First-principles data

CrAl (Fd-3m), (110)-plane biaxial strain: +3%, cell clamped out of plane by DFT-LDA → magnetic moment 0.0 μB/atom
ScCr2Ge2 (I4/mmm), -1.5% biaxial strain in the (001) plane by HSEsol → electronic density of states near the Fermi level (within about 0.2 eV) 0.248 states/eV per atom, largest atomic spin magnetic moment 3.432 μ_B, elastic strain energy 4.419 meV atom⁻¹, half-trace of the in-plane stress tensor (compression negative) -2.902 GPa
Fe2As2N3Br3 (P1), lattice fixed to that of Fe2P2N3Br3 by hybrid DFT (HSE06) → magnetic moment 0.0 μB/atom
CdAl2C (P63/mmc) by hybrid DFT (HSE06) → calculated band gap 0.0 eV